| Formula | Symmetry | Theory | Remark | Formation energy [eV per atom] | experiment |
|---|---|---|---|---|---|
| Cd$_2$HgS$_2$Se | P1 | LDA | doubtful: it includes the strain energy of another functional's geometry | -0.40 | - |
| YTaN2O | Ima2 | MACE-MPA-0 (machine-learned potential) | - | -1.98 | - |
| Ga$_4$In$_2$PSb$_5$ | P3m1 | MACE-MPA-0 (machine-learned potential) | - | -0.13 | - |
| WHf$_2$S$_5$Te | P3m1 | r²SCAN+D3(BJ) | - | -1.18 | - |
| Ba$_2$SrSc | P4mm | PBEsol | - | 0.22 | - |
| Sc$_3$Pd$_2$Cu | P4/mmm | LDA | doubtful: it includes the strain energy of another functional's geometry | -0.69 | - |
| CuInTe$_2$ | R3m | r²SCAN+D3(BJ) | - | -0.28 | CuInTe2 (I-42d): formation enthalpy = -107.1 kJ/mol |
| Zr$_2$TiAg | P4$_2$/mmc | r²SCAN+SOC | - | 0.04 | - |
| ScTiNi$_4$ | F$\bar{4}$3m | MS1 | - | -0.42 | - |
| ordered TiS$_{1.5}$Te$_{0.5}$ | Pmn2$_1$ | rev-vdW-DF2 | - | -1.36 | - |
| gamma-LiBO$_2$ | - | LDA | - | -2.83 | LiBO2 (P21/c): formation enthalpy = -1032.2 kJ/mol (298.15 K) |
| LiCuAl2S4 | I-4 | r²SCAN | - | -1.24 | - |
| NaSrZnBi | F-43m | HSE06 | - | -0.47 | - |
| MoAlSi | P3$_2$12 | HSE06 | doubtful: it includes the strain energy of another functional's geometry | -0.44 | - |
| Ag$_2$In$_2$Sb | P$\bar{3}$m1 | r²SCAN+rVV10 | - | 0.08 | - |
| Sc$_6$As$_3$Te$_2$Se | C2/m | PET-MAD-S 1.6 (machine-learned potential) | - | -1.59 | - |
| Ti$_2$VC$_3$ | P$\bar{3}$m1 | HSE06 | - | -0.89 | - |
| Co$_9$NiIr$_2$ | P$\bar{6}$2m | r²SCAN+rVV10 | - | 0.00 | - |
| Ba$_3$Au$_2$Zn$_2$As$_4$ | P$\bar{3}$m1 | r²SCAN | - | -0.94 | - |
| Rh$_2$Sb | Fm$\bar{3}$m | HSE06 | - | -0.56 | - |
| Ti4PtLi | P4/mmm | r²SCAN | - | -0.26 | - |
| Pt$_8$Pd$_3$Au | C2/m | r²SCAN | - | -0.01 | - |
| Sc$_2$Pd$_2$HgAu | Amm2 | HSE06 | - | -0.91 | - |
| LaAlIn$_2$O$_6$ | R$\bar{3}$ | PBEsol | - | -2.37 | - |